{"formula": "gas-phase proton-transfer reaction ScBr2Cl + HCl → ScBrCl2 + HBr", "xc": "collision-limit rate theory on ωB97M-V//ωB97X-D3(BJ)", "remark": "this method missed its lab check on rates; no saddle was found, and the real rate may be far lower", "log₁₀ of the upper-bound fraction of reactive collisions at 100 °C (infinite-pressure limit)": -0.3, "log₁₀ of the upper-bound fraction of reactive collisions at 200 °C (infinite-pressure limit)": -0.3, "log₁₀ of the upper-bound fraction of reactive collisions at 300 °C (infinite-pressure limit)": -0.3, "log₁₀ of the upper-bound fraction of reactive collisions at 400 °C (infinite-pressure limit)": -0.3}
{"formula": "gas-phase protolysis Co(tmeda)Cl2 + CH3CH(CH3)OH → Co(CH3CH(CH3)O)(tmeda)Cl + HCl", "case": "tmeda: tetramethylethylenediamine", "xc": "collision-limit rate theory on ωB97M-V//ωB97X-D3(BJ)", "remark": "this method missed its lab check on rates; no saddle was found, and the real rate may be far lower", "log₁₀ of the upper-bound fraction of reactive collisions at 100 °C (infinite-pressure limit)": -14.2, "log₁₀ of the upper-bound fraction of reactive collisions at 200 °C (infinite-pressure limit)": -11.7, "log₁₀ of the upper-bound fraction of reactive collisions at 300 °C (infinite-pressure limit)": -10.0, "log₁₀ of the upper-bound fraction of reactive collisions at 400 °C (infinite-pressure limit)": -8.9}